* gaseous HfCl3(acac)⁻, doublet, anion of: (acetylacetonato)trichlorohafnium: ωB97X-D3(BJ) minimum bond angle θ(Cl–Hf–O) 89 degrees, ∠(Cl–Hf–O)_max 172 degrees, ∠O–Hf–O 84 degrees